Computed values

SiH₂ on α-cristobalite SiO₂(101) with 4.9 single silanols per nm² (coverage 0.61 per nm², reacted: SiOH3 (with OH from the surface, on Si)) was studied in RPBE-D3//r²SCAN+rVV10 (remark: the same calculation in r2SCAN+rVV10 missed its lab check; other products may be lower), where its reactive adsorption energy from the gas (negative if exothermic) equals -2.33 eV.